hexagonal La2O3 (P-3m1), Ge on La's site, net spin 1 μB at charge 0 and 0 μB at charge -1, in a metastable form at charge 0 | HISS + one-dimensional multiphonon theory with HSE06 coupling (remark: one charge is never the lowest (negative U); depends on where the coupling is taken; such values missed their lab check badly, and real capture can be far faster) | electron-capture cross section of the 0 charge state at 300 K, direct multiphonon process 1.6e-20 cm²
cubic BN, Ni substituting for B, net spin 3 μB at charge 0 and 2 μB at charge -1 | r2SCAN + one-dimensional multiphonon theory with HSE06 coupling (remark: other routes probably dominate; such values missed their lab check badly, and real capture can be far faster) | direct non-radiative multiphonon capture cross-section for holes at 300 K, defect initially in charge state -1 4.2e-23 cm²
wurtzite AlN (P63mc), Au on Al's site, net spin 2 μB at charge +2 and 3 μB at charge +1 | DD-r2SCAN + one-dimensional multiphonon theory with HSE06 coupling (remark: such values missed their lab check badly, and real capture can be far faster) | direct non-radiative multiphonon capture cross-section for holes at 300 K, defect initially in charge state +1 3.5e-17 cm²
baddeleyite (ZrO2), Ir substituting for Zr, net spin 4 μB at charge +3 and 3 μB at charge +2 | DD-r2SCAN + one-dimensional multiphonon theory with HSE06 coupling (remark: the spin is unsure; the host also self-traps holes; from an extrapolated curve; the repulsion is overstated; such values missed their lab check badly, and real capture can be far faster) | direct non-radiative multiphonon capture cross-section for holes at 300 K, defect initially in charge state +2 3.5e-21 cm²